Computed values

When a two-dimensional (2D) nanosheet of BiSb3Se3Te3 (space group Cm) (2 layers) is calculated with LAK (remark: doubtful), the electron affinity (EA) is 3.95 eV.

When As at the Te position in ordered Cd0.75Zn0.25Te (space group P-43m) (1 in 16) is calculated with PW91, the calculated widest band gap in the vicinity of the Fermi level is 0.704 eV and the calculated energy gap between occupied and unoccupied states is 0.000 eV.

We ran DFT-r2SCAN on a (110)-oriented vacancy-ordered double perovskite SnCs2Cl6 surface (11.0 Å film) and found that its surface formation energy is 0.12 J/m².

When a neutral Ti vacancy (site 2 of 2) in Ti4InAlC2 (space group P-6m2) (32-atom cell, from the pure elements) is calculated with DFT-PBE, the energy of formation is 5.04 eV.

When Ag is calculated with DFT-PBEsol, the electronic density of states near the Fermi level (within about 0.2 eV) is 0.275 states/eV per atom and the average v_F is 13.86 10⁵ m/s.

When Nb2BiTaLi4O12 (space group R3) is calculated with revPBE, the conduction-band effective mass is 2.63 m_0.

We ran WC on a (11-20)-oriented B3As2Sb surface (space group P3m1) (7.0 Å film) (remark: doubtful: it includes the strain energy of another functional's geometry) and found that its surface formation energy is 1.43 J/m².

When Rh3CoRu2 (space group P3m1) is calculated with DFT-PBEsol, the heat of formation is 0.07 eV atom⁻¹.

We ran DFT-r2SCAN on ThPtPb (space group P-62m) and found that its mean atomic volume is 24.6 Å³/atom.

When ordered Cs0.25K0.25Rb0.5I0.5Br0.5 (space group I-4m2) is calculated with DFT (LDA) (remark: doubtful: it includes the strain energy of another functional's geometry), the energy relative to the composition-weighted average of CsRb3I2Br2 and CsK3I2Br2 in their I4/mmm forms is 3.032 meV per atom.

We ran DFT (LDA) on MoSi3C4 (space group P3m1) (remark: doubtful: the average over energy may be far from the value at the Fermi level itself, and can even change the other way) and found that its electronic density of states near the Fermi level (within about 0.4 eV) is 0.305 states/eV per atom.

We ran PBE+D3+SOC on GaCd2Na (space group F-43m) (remark: doubtful) and found that its electronic density of states near the Fermi level (within about 0.4 eV) is 0.333 states/eV per atom.

When ordered BiOCl0.75Br0.25 (space group Amm2) is calculated with PBE+D3(BJ), the unit cell dimension a is 3.908 Å, the unit cell dimension b is 7.816 Å, the cell length c is 15.12 Å, the density is 7.812 g/cm3, the average nearest-neighbor distance ⟨d_NN⟩ is 2.578 Å and the mean interlayer distance is 7.558 Å.

We ran r2SCAN+rVV10 on Cl substituting for O in tetragonal scheelite BiVO4 (space group I41/a) (3.12% Cl) and found that its total spin magnetic moment of the cell is 1 μB.

We ran r2SCAN+D3(BJ) on GeO2 (space group P6_3/mmc) and found that its calculated energy gap is 3.80 eV. As measured, GeO2 (rutile, P42/mnm) has a band gap of 4.6 eV.

We ran DFT-r2SCAN on a (001)-oriented face-centered cubic Yb surface (21.5 Å film) and found that its average nearest-neighbor distance ⟨d_NN⟩ is 3.798 Å, its vertical distance between the film's topmost and bottommost nuclei is 18.91 Å and its minimum atomic pair distance r_min is 3.797 Å.